Calculated properties

r2SCAN+U gives Fe1 Mg2 O6 Pt1 in R3 a one-dimensional r.m.s. amplitude of vibration of magnesium atoms at 0 K of 0.050 angstrom, a one-dimensional r.m.s. amplitude of vibration of iron atoms at 0 K of 0.039 angstrom, a one-dimensional r.m.s. amplitude of vibration of platinum atoms at 0 K of 0.025 angstrom and a one-dimensional r.m.s. amplitude of vibration of oxygen atoms at 0 K of 0.053 angstrom.
r²SCAN gives Lu2W3O12 in Pbcn a one-dimensional r.m.s. amplitude of vibration of lutetium atoms at 0 K of 0.033 angstrom, a one-dimensional r.m.s. amplitude of vibration of tungsten atoms at 0 K of 0.034 angstrom and a one-dimensional r.m.s. amplitude of vibration of oxygen atoms at 0 K of 0.072 angstrom.
r²SCAN predicts that B5 Ba1 F3 O7 in Cmc2<sub>1</sub> has a one-dimensional r.m.s. amplitude of vibration of barium atoms at 0 K of 0.037 angstrom, a one-dimensional r.m.s. amplitude of vibration of boron atoms at 0 K of 0.054 angstrom, a one-dimensional r.m.s. amplitude of vibration of oxygen atoms at 0 K of 0.059 angstrom and a one-dimensional r.m.s. amplitude of vibration of fluorine atoms at 0 K of 0.070 angstrom.
r2SCAN+U gives Cr1 In2 O6 V1 in R3 a one-dimensional r.m.s. amplitude of vibration of indium atoms at 0 K of 0.033 angstrom, a one-dimensional r.m.s. amplitude of vibration of chromium atoms at 0 K of 0.036 angstrom, a one-dimensional r.m.s. amplitude of vibration of vanadium atoms at 0 K of 0.037 angstrom and a one-dimensional r.m.s. amplitude of vibration of oxygen atoms at 0 K of 0.053 angstrom.
r2SCAN+rVV10 gives Cu2 Sn1 Te3 in Imm2 a one-dimensional r.m.s. amplitude of vibration of copper atoms at 0 K of 0.052 angstrom, a one-dimensional r.m.s. amplitude of vibration of tin atoms at 0 K of 0.041 angstrom and a one-dimensional r.m.s. amplitude of vibration of tellurium atoms at 0 K of 0.040 angstrom.
r²SCAN predicts that Ag2 B2 S1 Se3 in C2 has a one-dimensional r.m.s. amplitude of vibration of silver atoms at 0 K of 0.051 angstrom, a one-dimensional r.m.s. amplitude of vibration of boron atoms at 0 K of 0.060 angstrom, a one-dimensional r.m.s. amplitude of vibration of selenium atoms at 0 K of 0.041 angstrom and a one-dimensional r.m.s. amplitude of vibration of sulfur atoms at 0 K of 0.049 angstrom.
r2SCAN+rVV10 gives MnInAlSe4 in I-4 a one-dimensional r.m.s. amplitude of vibration of manganese atoms at 0 K of 0.051 angstrom, a one-dimensional r.m.s. amplitude of vibration of indium atoms at 0 K of 0.042 angstrom, a one-dimensional r.m.s. amplitude of vibration of aluminum atoms at 0 K of 0.054 angstrom and a one-dimensional r.m.s. amplitude of vibration of selenium atoms at 0 K of 0.046 angstrom.
r2SCAN+rVV10 predicts that As4 In2 Mg1 Sn1 in I-42m has a one-dimensional r.m.s. amplitude of vibration of magnesium atoms at 0 K of 0.061 angstrom, a one-dimensional r.m.s. amplitude of vibration of indium atoms at 0 K of 0.042 angstrom, a one-dimensional r.m.s. amplitude of vibration of tin atoms at 0 K of 0.039 angstrom and a one-dimensional r.m.s. amplitude of vibration of arsenic atoms at 0 K of 0.044 angstrom.
r²SCAN predicts that Ag1 P1 S4 Zn1 in I-4 has a one-dimensional r.m.s. amplitude of vibration of silver atoms at 0 K of 0.053 angstrom, a one-dimensional r.m.s. amplitude of vibration of zinc atoms at 0 K of 0.050 angstrom, a one-dimensional r.m.s. amplitude of vibration of phosphorus atoms at 0 K of 0.047 angstrom and a one-dimensional r.m.s. amplitude of vibration of sulfur atoms at 0 K of 0.055 angstrom.
r2SCAN+rVV10 predicts that Ga2AlAsTe3 in Cm has a one-dimensional r.m.s. amplitude of vibration of gallium atoms at 0 K of 0.045 angstrom, a one-dimensional r.m.s. amplitude of vibration of aluminum atoms at 0 K of 0.054 angstrom, a one-dimensional r.m.s. amplitude of vibration of arsenic atoms at 0 K of 0.042 angstrom and a one-dimensional r.m.s. amplitude of vibration of tellurium atoms at 0 K of 0.041 angstrom.
r2SCAN+rVV10 predicts that chalcopyrite lithium indium diselenide has a one-dimensional r.m.s. amplitude of vibration of lithium atoms at 0 K of 0.093 angstrom, a one-dimensional r.m.s. amplitude of vibration of indium atoms at 0 K of 0.043 angstrom and a one-dimensional r.m.s. amplitude of vibration of selenium atoms at 0 K of 0.048 angstrom.
r2SCAN+rVV10 predicts that Cd3 Hg1 S4 in Pmn2<sub>1</sub> has a one-dimensional r.m.s. amplitude of vibration of mercury atoms at 0 K of 0.047 angstrom, a one-dimensional r.m.s. amplitude of vibration of cadmium atoms at 0 K of 0.048 angstrom and a one-dimensional r.m.s. amplitude of vibration of sulfur atoms at 0 K of 0.054 angstrom.
r2SCAN+rVV10 predicts that Ag1 Au1 Ba1 Se4 Sn1 in C2 has a one-dimensional r.m.s. amplitude of vibration of silver atoms at 0 K of 0.055 angstrom, a one-dimensional r.m.s. amplitude of vibration of barium atoms at 0 K of 0.046 angstrom, a one-dimensional r.m.s. amplitude of vibration of gold atoms at 0 K of 0.043 angstrom, a one-dimensional r.m.s. amplitude of vibration of tin atoms at 0 K of 0.040 angstrom and a one-dimensional r.m.s. amplitude of vibration of selenium atoms at 0 K of 0.047 angstrom.
r²SCAN predicts that δ-tantalum oxynitride has a one-dimensional r.m.s. amplitude of vibration of tantalum atoms at 0 K of 0.027 angstrom, a one-dimensional r.m.s. amplitude of vibration of oxygen atoms at 0 K of 0.058 angstrom and a one-dimensional r.m.s. amplitude of vibration of nitrogen atoms at 0 K of 0.053 angstrom.
r2SCAN+rVV10 gives Ga2 Se1 Te2 in Cc a one-dimensional r.m.s. amplitude of vibration of gallium atoms at 0 K of 0.046 angstrom, a one-dimensional r.m.s. amplitude of vibration of tellurium atoms at 0 K of 0.043 angstrom and a one-dimensional r.m.s. amplitude of vibration of selenium atoms at 0 K of 0.044 angstrom.
r²SCAN gives berthierite (FeSb<sub>2</sub>S<sub>4</sub>) a one-dimensional r.m.s. amplitude of vibration of iron atoms at 0 K of 0.052 angstrom, a one-dimensional r.m.s. amplitude of vibration of antimony atoms at 0 K of 0.042 angstrom and a one-dimensional r.m.s. amplitude of vibration of sulfur atoms at 0 K of 0.055 angstrom.
r2SCAN+U gives Fe1 Ni2 O6 Pd1 in R3 a one-dimensional r.m.s. amplitude of vibration of nickel atoms at 0 K of 0.037 angstrom, a one-dimensional r.m.s. amplitude of vibration of iron atoms at 0 K of 0.039 angstrom, a one-dimensional r.m.s. amplitude of vibration of palladium atoms at 0 K of 0.029 angstrom and a one-dimensional r.m.s. amplitude of vibration of oxygen atoms at 0 K of 0.053 angstrom.
r2SCAN+rVV10 gives Gd1 H2 N1 O5 in P2<sub>1</sub> a one-dimensional r.m.s. amplitude of vibration of gadolinium atoms at 0 K of 0.032 angstrom, a one-dimensional r.m.s. amplitude of vibration of nitrogen atoms at 0 K of 0.054 angstrom, a one-dimensional r.m.s. amplitude of vibration of hydrogen atoms at 0 K of 0.139 angstrom and a one-dimensional r.m.s. amplitude of vibration of oxygen atoms at 0 K of 0.064 angstrom.
r²SCAN gives O3 S4 Sr3 V2 in P6<sub>3</sub> a one-dimensional r.m.s. amplitude of vibration of strontium atoms at 0 K of 0.046 angstrom, a one-dimensional r.m.s. amplitude of vibration of vanadium atoms at 0 K of 0.043 angstrom, a one-dimensional r.m.s. amplitude of vibration of oxygen atoms at 0 K of 0.065 angstrom and a one-dimensional r.m.s. amplitude of vibration of sulfur atoms at 0 K of 0.055 angstrom.
r2SCAN+rVV10 predicts that As3 Mg2 P1 Sn2 in C2 has a one-dimensional r.m.s. amplitude of vibration of magnesium atoms at 0 K of 0.061 angstrom, a one-dimensional r.m.s. amplitude of vibration of tin atoms at 0 K of 0.040 angstrom, a one-dimensional r.m.s. amplitude of vibration of arsenic atoms at 0 K of 0.044 angstrom and a one-dimensional r.m.s. amplitude of vibration of phosphorus atoms at 0 K of 0.052 angstrom.
r2SCAN+rVV10 predicts that Cl4 H8 Si5 in I-4 has a one-dimensional r.m.s. amplitude of vibration of silicon atoms at 0 K of 0.063 angstrom, a one-dimensional r.m.s. amplitude of vibration of hydrogen atoms at 0 K of 0.157 angstrom and a one-dimensional r.m.s. amplitude of vibration of chlorine atoms at 0 K of 0.070 angstrom.
r²SCAN gives Au5Sn in R32 a one-dimensional r.m.s. amplitude of vibration of gold atoms at 0 K of 0.040 angstrom and a one-dimensional r.m.s. amplitude of vibration of tin atoms at 0 K of 0.043 angstrom.
r²SCAN predicts that Na2 O6 Si2 Zn1 in Fdd2 has a one-dimensional r.m.s. amplitude of vibration of sodium atoms at 0 K of 0.067 angstrom, a one-dimensional r.m.s. amplitude of vibration of zinc atoms at 0 K of 0.043 angstrom, a one-dimensional r.m.s. amplitude of vibration of silicon atoms at 0 K of 0.042 angstrom and a one-dimensional r.m.s. amplitude of vibration of oxygen atoms at 0 K of 0.059 angstrom.
r2SCAN+rVV10 gives Ag2 Al2 Se1 Te3 in C2 a one-dimensional r.m.s. amplitude of vibration of silver atoms at 0 K of 0.054 angstrom, a one-dimensional r.m.s. amplitude of vibration of aluminum atoms at 0 K of 0.055 angstrom, a one-dimensional r.m.s. amplitude of vibration of tellurium atoms at 0 K of 0.042 angstrom and a one-dimensional r.m.s. amplitude of vibration of selenium atoms at 0 K of 0.046 angstrom.
r²SCAN gives Ag5 Cu1 F8 in I-4 a one-dimensional r.m.s. amplitude of vibration of silver atoms at 0 K of 0.050 angstrom, a one-dimensional r.m.s. amplitude of vibration of copper atoms at 0 K of 0.049 angstrom and a one-dimensional r.m.s. amplitude of vibration of fluorine atoms at 0 K of 0.074 angstrom.
r²SCAN gives SmBS3 in Pna21 a one-dimensional r.m.s. amplitude of vibration of samarium atoms at 0 K of 0.038 angstrom, a one-dimensional r.m.s. amplitude of vibration of boron atoms at 0 K of 0.061 angstrom and a one-dimensional r.m.s. amplitude of vibration of sulfur atoms at 0 K of 0.054 angstrom.
r²SCAN gives Mg1 Nb4 O10 in P1 a one-dimensional r.m.s. amplitude of vibration of magnesium atoms at 0 K of 0.050 angstrom, a one-dimensional r.m.s. amplitude of vibration of niobium atoms at 0 K of 0.032 angstrom and a one-dimensional r.m.s. amplitude of vibration of oxygen atoms at 0 K of 0.055 angstrom.